First-principles data

At the GGA-PBEsol level, an Al-on-Si substitution in GeSi2O6 (space group C2) (25% Al substitution) shows a cell spin magnetic moment of 1 μ_B and a maximum atom-resolved spin moment of 0.198 μ_B.

At the PBE+D3(BJ) level, a sheet of WMo2Re2S10 (space group Cm) (2 layers) shows a cleaving energy of 0.55 J/m2.